HSE06 predicts that neutral Cu_{Rh} in IrRhCuSi [F-43m] (32-atom cell, from the pure elements) (remark: doubtful: it includes the strain energy of another functional's geometry) has an E_form of 1.1 eV.

r2SCAN predicts that a neutral Y-on-In antisite (next to 6 Rh) in Y2Rh3PdIn2 [P3m1] (32-atom cell, from the pure elements) has an E_form of -0.3 eV.

r2SCAN predicts that neutral Zn_{In} in Rh₂ZnIn₂ [P4/mbm] (30-atom cell, from the pure elements) has an E_form of 0.3 eV.

HSE06 predicts that a neutral H interstitial in Hf2Rh6C [Fm-3m] (36-atom cell, from the pure elements) (remark: doubtful: it includes the strain energy of another functional's geometry) has an E_form of 0.3 eV.

r2SCAN gives neutral Ga_{Sc} in ScAuGa [P6₃/mmc] (36-atom cell, from the pure elements) (remark: doubtful) an E_form of 2.5 eV.

vdW-DF3-opt1 gives neutral V_{I} in paraelectric SbSI (24-atom cell, from the pure elements) (remark: doubtful: it includes the strain energy of another functional's geometry) an E_form of 2.3 eV.

r2SCAN gives neutral Cᵢ in MgLaPt [P31m] (27-atom cell, from the pure elements) an E_form of 1.1 eV.

vdW-DF2 gives neutral V_{N} (site 2 of 8) in Zn₃In₂Ge₃N₈ [Pm] (32-atom cell, from the pure elements) (remark: doubtful: it includes the strain energy of another functional's geometry) an E_form of 2.1 eV.

r2SCAN gives neutral Al_{Mo} (site 3 of 3) in NbMo₃Al₂C₂ [P3m1] (32-atom cell, from the pure elements) an E_form of 1.0 eV.

PBEsol predicts that neutral V_{S} (next to 1 Co and 3 Ni) in FeCoNi₄S₈ [I-4m2] (28-atom cell, from the pure elements) has an E_form of 2.4 eV.

PBEsol gives neutral Au_{Zr} in Zr₃PtNiAuZn₃ [P3] (27-atom cell, from the pure elements) an E_form of 1.6 eV.

r2SCAN predicts that neutral V_{Al} (site 1 of 2) in MnCo₅Al₄ [P4/mmm] (40-atom cell, from the pure elements) has an E_form of 4.0 eV.